Relaxed structures from a DFT study of Nb on Al's site in InAl3P4 (P-43m)

They can include metastable forms and reference structures, such as a clean host or a free molecule. Learned potentials proposed many of the starting structures, and made any amorphous part.

A periodic cell (Al17In6NbP24, charge -3, net moment 3 μB), relaxed in DD-RSH-CAM:
48
Lattice="-5.5794 -5.5794 5.5794 -5.5794 5.5794 5.5794 -5.5794 0 -11.1589" pbc="T T T"
P -7.044 -1.436 -9.686
P -9.707 -1.49 -7.017
P -7.182 1.432 -6.964
Al -8.312 -2.802 -5.594
In -5.586 0.039 -5.622
Al -8.432 2.783 -5.563
In -11.137 -5.524 -5.527
In -11.178 -0.055 -5.538
P -9.572 -4.113 -4.164
P -7.003 -1.461 -4.127
P -9.727 1.434 -4.101
Nb -11.183 -2.839 -2.773
Al -8.358 -0.022 -2.791
Al -2.793 0.003 -2.795
Al -11.164 2.772 -2.794
P -7.023 -4.121 -1.453
P -12.589 1.434 -1.477
P -7.033 1.483 -1.478
P -9.701 4.134 -1.476
P -9.588 -1.477 -1.429
P -4.118 -1.449 -1.444
Al -8.33 -2.78 0.025
In -11.126 -0.066 -0.048
In -5.606 0.014 -0.005
Al -8.38 2.804 -0.016
P -9.69 -4.122 1.45
P -12.618 -1.48 1.432
P -9.717 1.467 1.438
P -7.035 4.135 1.442
P -7.021 -1.44 1.505
P -4.143 1.458 1.452
Al -11.158 -2.78 2.761
Al -5.59 -2.795 2.819
Al -13.921 0.001 2.768
Al -8.371 0.045 2.787
Al -2.829 0.001 2.812
Al -11.147 2.792 2.796
Al -5.595 2.787 2.788
P -7.052 -4.134 4.132
P -9.717 -1.443 4.077
P -7.024 1.462 4.138
P -4.159 4.128 4.126
Al -8.408 -2.792 5.554
In -11.134 0.018 5.574
Al -8.355 2.793 5.596
P -7.149 -1.461 6.989
P -9.708 1.481 7.056
Al -8.376 -0.01 8.367
